First-principles data

crystal  symmetry  method  atomic volume [Å³ per atom]
ScP2S4I  P4/mmm, no. 123  PBEsol  23.9